At the collision-limit rate theory on ωB97M-V//ωB97X-D3(BJ) level, Al(CH3)2Cl + SiH3N(CH3)2 → Al(N(CH3)2)(CH3)2 + SiH3Cl (ligand exchange, gas phase) (remark: not checked against measurements; no saddle was found, and the real rate may be far lower) shows an upper bound on log₁₀(k∞/k_coll) at 100 °C of -6.1, an upper bound on log₁₀(k∞/k_coll) at 200 °C of -5.1, an upper bound on log₁₀(k∞/k_coll) at 300 °C of -4.4 and an upper bound on log₁₀(k∞/k_coll) at 400 °C of -4.0.
According to ωB97M-V/SMD//B3LYP-D4, the reaction of the HfO2 model cluster Hf(OH)3-OHf(OH)3 with two molecules of HF in water that breaks the Hf–O bond (with 3 extra waters treated explicitly, 1 mol L⁻¹ preassembled etchant, metal first coordinates the incoming group) (remark: this method missed its lab check; the metal has fewer neighbors than in many solids, so may react far more easily than its film; the metal may hold too few waters; ωB97M-V's barriers on metals are below measured ones; forms with a further bridge, which can be much lower, were left out) has a gas-phase electronic component of the free-energy barrier at 25 °C of 81.1 kJ mol⁻¹, a continuum solvation contribution to ΔG‡ at 25 °C of -13.1 kJ mol⁻¹, a zero-point vibrational energy (ZPVE) contribution to the Gibbs energy of activation at 25 °C of -10.2 kJ mol⁻¹, a thermal enthalpy component of the free energy barrier at 25 °C of -3.9 kJ mol⁻¹ and a contribution of the entropy of activation to ΔG‡ at 25 °C (−TΔS‡) of 7.3 kJ mol⁻¹.
At the PBE0-D3(BJ)//ωB97X-D3(BJ) level, the gas-phase dissociative ionization e⁻ + 4-MeC6H4NH2 → C6H6N⁺ (SMILES Nc1cc[c]cc1) + CH3 + 2 e⁻ (parent molecule: 4-methylaniline) shows a reaction threshold energy from thermochemistry at 0 K of 11.86 eV.
According to r²SCAN+rVV10, m-ZrO2 (space group P21/c) with substitutional Ga at 6.25% of cation sites and F at 3.12% of anion sites (stress-free, Zr30Ga2O62F2 SQS supercell, one configuration) (remark: not checked against measurements) has a relative energy with respect to the ferroelectric Pca2_1 phase of -25.5 meV per formula unit.
At the PBEsol ΔSCF on r²SCAN+rVV10 geometries level, a C atom (in C6H18HfN3; bonded to 3 H and N; one of 2 alike) of the adsorbed product of the step N-Hf(NEtMe)3* + NH3 → N-Hf(NH2)(NEtMe)2* + HNEtMe (earlier: Hf(NEtMe)4 binds at N-H and loses NEtMe as HNEtMe) on β-Si3N4 (0001) facet functionalized with NH2 at 6.0/nm² and NH at 6.0/nm² (adsorbate coverage of 0.67 per nm²) (remark: not checked against measurements; the product may have lower forms) shows a C 1s core-level shift relative to C bonded to 3 H and one N in gas-phase Hf(NEtMe)4 of -1.51 eV.
According to transition-state theory on r²SCAN+rVV10, the reaction B-O + HF → B-F + H-O of one molecule with one B-O bond in BPSG with an atomic ratio B:P:Si = 3:2:14 (modeled as Si28B6P4O75) (for one 1.36 Å B–O bond chosen for a low-energy transition state, attacked B bonded to 3 O, leaving O bonded to 1 B and 1 Si with a bond angle of 139°) (remark: not checked against measurements; the glass is a bond-switching model; the attacked bond doesn't fully break; no tunnelling or back reaction) has a log₁₀(k0/s⁻¹) at 900 °C, with the zero-point term absorbed into the prefactor k0 of 12.8.
At the HSE06 on r²SCAN geometries level, an O atom (bonded to 1 In, 1 Ga and 1 Zn at 1.79 to 2.11 Å) in In-Ga-Zn oxide (amorphous, 3:1:1 metal atomic ratio) (quenched, defect-free, sample ID 4) (remark: such values missed their lab check; a learned potential made the glass) shows a ¹⁷O C_Q of 5.82 MHz.
At the DFT-r2SCAN level, a Zn atom (bonded to 4 O; 3.42 Å from the defect) at interstitial H (charge -1; as H on metal; nearest metals Zn at 1.8 Å, In at 1.9 Å, Ga at 2.7 Å, In at 3.2 Å and Ga at 3.2 Å) in In-Ga-Zn oxide (amorphous, 1:3:2 metal atomic ratio) (remark: such values missed their lab check; a learned potential made the glass; usually not the lowest form at this charge) shows a C_Q(⁶⁷Zn) of -22.8 MHz and a quadrupole asymmetry parameter η of 0.21.
According to ωB97X-D3(BJ), gaseous FeH2(CO)2 (name: dicarbonyldihydridoiron) has a zero-point vibrational energy of 0.781 eV, a lowest harmonic vibrational wavenumber of 84 cm⁻¹ and a highest vibrational frequency in the harmonic approximation of 2219 cm⁻¹.
At the PBE0-D3(BJ)//ωB97X-D3(BJ) level, the gas-phase dissociation SiF4(thf) → SiF3(thf) + F (thf: tetrahydrofuran) (remark: not checked against measurements) shows a bond strength (BDE, 0 K) of 6.58 eV.
According to r²SCAN+rVV10, the etch step (*O)3SiF + HF(g) + H2O(g) → (*O)2SiF2 + *OH + H2O(g) (HF breaking the Si-O back bond, with H2O as the proton's relay) on amorphous SiO2 with an OH coverage of 4.1 nm⁻² (initial bond lengths at one Si site: Si–F 1.59 Å, Si–O 1.60, 1.62, 1.63 Å, cell area 1.45 nm²) (remark: one patch of a glass that a learned potential made; one site of one small amorphous model; the reference surface relaxed to a lower form; the surface is metastable, as it has a lower form) has a product-state length of the new Si-F bond of 1.57 Å and a product-state length of the new O-H bond of 0.96 Å.
According to RPBE//rev-vdW-DF2, Rh(C2H5)Cl2* → RhCl2* + C2H5* on Al/Rh-terminated RhAl(110) has an ETS − EIS, with the adsorbed reactant as initial state of 1.19 eV.
According to r²SCAN+rVV10, polar orthorhombic (Pca21) ZrO2 with Ca on 3.12% of the cation sites and compensating vacancies on 1.56% of the O sites ((111) film at +1% biaxial strain, one quasi-random Zr31CaO63 cell) has an effective coordination of Ca atoms of 6.0, a d_mean(Ca), bond length of 2.310 Å, an effective coordination of Zr atoms of 6.6, a d_mean(Zr), bond length of 2.148 Å, an effective coordination of O atoms of 3.4 and a d_mean(O), bond length of 2.150 Å.
At the BEEF-vdW on rev-vdW-DF2 geometries level, an ordered monolayer of the carboxylic acid C3H6O2 (R-COOH → RCOO* + ½ H2, R = ethyl) on pristine TiN(100) (surface density 4.48 molecules per nm², 2 in each cell) (remark: this kind of calculation missed its lab check; such changes were mostly too negative) shows a WF shift vs. uncoated substrate of 0.26 eV.
At the r²SCAN molecular dynamics level, the O PKA in aluminum(III) oxide (corundum lattice, primary knock-on atom with 4 bonds to Al, 190-atom simulation cell at 0 K, initial velocity along [-0.77 -0.23 1 0.05], 53° off the direction of a bond partner, impact parameter 0.6 Å for the O atom 2.5 Å ahead) (remark: this method missed its lab check in oxides; from the kinematics of one head-on collision with a free atom) shows a minimum xenon ion kinetic energy to reach the recoil threshold for any stable defect of 61.2 eV and a knock-on threshold Eth (incident electron energy, any stable defect) of 151 keV.
According to optB88-vdW//rev-vdW-DF2, WAl12 [Im-3] has an enthalpy of formation of -0.10 eV/atom.